Simulation summary

With ωB97M-V//ωB97X-D3(BJ), we obtain for the gas-phase dissociative ionization e⁻ + VCl3(OtBu) → VCl2(OtBu) + Cl⁺ + 2 e⁻ (remark: not checked against measurements) a thermochemical threshold energy at 0 K of 15.96 eV.